CoSi (P213), B migration by the interstitial mechanism, at the highest saddle for diffusion in three dimensions, B next to 3 Co and 1 Si, host Si displaced off the lattice sites by r²SCAN => shortest B-Co distance 1.74 Å, shortest B-Si distance 1.85 Å, distance of B from the nearest ideal Si site (a vacated one) 1.04 Å, length of B's hop 2.83 Å